[r2SCAN meta-GGA] Cd5ZnO6 (space group #164), neutral cadmium vacancy defect (site 1 of 3), 36-atom cell: mean radial displacement of the defect's first coordination shell (positive outward) = 0.147 Å, maximum atomic displacement in the host lattice = 0.152 Å
[WC] VP2O7 (space group #4) (remark: doubtful: it includes the strain energy of another functional's geometry): ΔEf = -2.16 eV atom⁻¹
[DFT (PBE)] PtIn2 (space group Fm-3m): lattice parameter along the a axis = 6.468 Å, theoretical density = 10.43 g cm⁻³, nearest-neighbor distance averaged over all atoms = 2.801 Å, minimum interatomic distance = 2.801 Å [expt.: a = 6.366 Å (cubic), density 10.94 g/cm³ (damiaoite, given as specific gravity)]
[DFT (PBEsol)] InGa3Sb4 (space group #215) (remark: doubtful: it includes the strain energy of another functional's geometry): mixing enthalpy with respect to F-43m InSb and F-43m GaSb = 12.76 meV/atom
[DFT (PBE)] WRuIr2O8 (space group #47): lattice parameter along the a axis = 3.126 Å, b lattice parameter = 6.482 Å, lattice parameter c = 6.562 Å
[DFT-LDA] anti-K2NiF4-type Ca4Bi2O (100) surface, 4.7 Å film: ionization energy = 3.15 eV
[r2SCAN meta-GGA] TiMo6 (100) surface (space group #12), 8.9 Å film: work function = 4.03 eV
[MACE-MPA-0+D3(BJ) (machine-learned potential)] GaAl2PAs2 (010) surface (space group #44), 6.0 Å film: surface energy γ = 0.92 J/m^2